DFT results

r²SCAN run on AlMoGe in P3212, #153 finished: volume = 15 Å³/atom
r²SCAN run on MgSrS4 in I222, #23 finished: volume = 22 Å³/atom